compound, symmetry, case, theory, E_sol(Li_Mo) [eV], Mo-site substitutional solution enthalpy of Li at solute saturation [eV], ΔV per Li-for-Mo substitution [Å^3]
Mo3N2, R-3m, dilute Li solute, r2SCAN, -1.22, 0.24, -2.3